{"compound": "C₆H₁₃Cl₂Fe₂NO₁₁", "space_group": "Cc", "method": "r²SCAN+U+rVV10", "C11 [GPa]": 23.0, "C12 [GPa]": 13.0, "C13 [GPa]": 13.0, "C22 [GPa]": 28.4, "C23 [GPa]": 23.5, "C33 [GPa]": 37.5}